First-principles data

r2SCAN+rVV10 gives an inhibitor layer of aniline (bound by aniline + OH* → C6H6N* + H2O) on wurtzite-structure (B4) CoO(0001) with 5.7 bridging OH per nm², standing in for the native oxide of cobalt (supercell area 1.40 nm², surface density 0.7 molecules per nm²) a van der Waals surface coverage of 0.26, a largest opening diameter of 7.6 Å and a mean h_top of the molecules, measured from the surface of 2.9 Å. ωB97M-V//ωB97X-D3(BJ) predicts that AlH(NH2)⁺ formation from gas-phase AlH2(NH2) (e⁻ + AlH2(NH2) → AlH(NH2)⁺ + H + 2e⁻) (remark: not checked against measurements) has a 0 K thermochemical threshold energy of 10.43 eV. optB86b-vdW on r2SCAN geometries gives vacancy-mediated migration of palladium in TiAl3 (I4/mmm, #139) (on the Al sublattice, in a pair with one Al vacancy) (remark: not checked against measurements; the host rearranges differently round the pair and the lone vacancy) a vacancy–solute binding energy, positive for attraction of 0.40 eV. LAK on r2SCAN geometries predicts that an O atom (bonded to 3 Ga; 2.61 Å from the defect) at an O vacancy holding one H (charge -1; as H on metal; the missing O was bonded to 3 Ga; nearest metals Ga at 1.7 Å, Ga at 1.8 Å, Ga at 2.5 Å, Ga at 3.0 Å and Ga at 3.7 Å) in non-crystalline Ga2O3 (remark: such values missed their lab check; a learned potential made the glass; metals trap two of the electrons, and in HSE06 such forms are almost never as stable as charge +1; the sign means little, as η is near 1) has a ¹⁷O NMR quadrupolar coupling parameter C_Q of 2.83 MHz. r2SCAN+rVV10//rev-vdW-DF2 gives Mo(CO)2(NO) on Mo(111) (remark: the same calculation in rev-vdW-DF2 missed its lab check) a ΔE_form, energy zero set by solid Mo and CH4, H2O, NH3 and H2 gases of 2.83 eV. LAK on r2SCAN geometries gives an In atom (bonded to 6 O; 3.91 Å from the defect) at interstitial H (charge -1; as H on metal; nearest metals In at 1.8 Å, In at 1.9 Å, Zn at 2.2 Å, Zn at 2.9 Å and Zn at 3.2 Å) in amorphous In-Ga-Zn oxide (In:Ga:Zn = 1:1:2) (remark: such values missed their lab check, which had only other elements; a learned potential made the glass; usually not the lowest form at this charge; includes a lasting rearrangement of the glass) a ¹¹⁵In quadrupole coupling C_Q (eQV_zz/h) of -193 MHz. PBE0-D3(BJ)//ωB97X-D3(BJ) predicts that the gas-phase reaction MoF6 + C6H5OH → Mo(OC6H5)F5 + HF (second reactant: a molecular model of a phenolic hydroxyl; surface modeled: an oxidised carbon mask, or a resist) (remark: not checked against measurements) has a H(products) − H(reactants) at 298 K of -29.2 kJ/mol. harmonic transition-state theory on r2SCAN+rVV10//rev-vdW-DF2 gives the reaction C6H6* → cyclo[CCHCHCHCHCH]* + H* on Si-terminated tetragonal MoSi2(112) (remark: the same calculation in rev-vdW-DF2 missed its lab check on barriers) a log10 of the forward rate constant in s⁻¹ at 200 °C of 1.5, a log10 of the forward rate constant in s⁻¹ at 300 °C of 3.8, a log10 of the forward rate constant in s⁻¹ at 400 °C of 5.4, a base-10 logarithm of the per-site reverse rate constant in s⁻¹ at 300 °C and unit coverages of -1.9 and a log₁₀ of the surface reaction probability per collision from the gas phase at 300 °C of -5.4. G₀W₀@r2SCAN + r2SCAN relaxation energies predicts that interstitial C in YAG (Y3Al5O12) (Ia-3d) (remark: a lower state may be missing; an unsure finite-size correction; the host's gap may be too narrow; not converged with the cell's size; not checked against measurements) has an E(+4/+2) - E_VBM of 3.16 eV. B2GP-PLYP-D3(BJ)//ωB97X-D3(BJ) gives the gas-phase dissociation NC4H8 → C4H7N (SMILES C1=NCCC1) + H (parent molecule: the neutral radical of the pyrrolidino ligand) (remark: not checked against measurements) a bond cleavage energy at 0 K of 1.21 eV. LC-ωPBE-D3(BJ)/SMD//B3LYP-D4 gives the aqueous oxidation of the Si-C bond of Si(OSiH3)3-CH3 (a cluster model of a low-k organosilicate) by H2O2 with F⁻ (3 further explicit waters, etchant at 1 mol/L, its parts already together, multistep oxidation) (remark: this method missed its lab check) an effective activation Gibbs energy at 25 °C (maximum rise above the lowest preceding minimum, reactants included) of 178.8 kJ/mol and a per-bond log10 TST rate (rate in s⁻¹) for 1 M preassociated etchant at T = 25 °C of -18.5. ωB97X-D3(BJ) gives gaseous SeOF2⁺ (doublet, cation of: difluorooxoselenium) an internuclear separation R(Se–O) of 1.705 Å, a distance between the central Se atom and a coordinating F atom of 1.661 Å, a bond angle ∠(F–Se–F) of 96 deg and a fluorine–selenium–oxygen angle of 100 deg.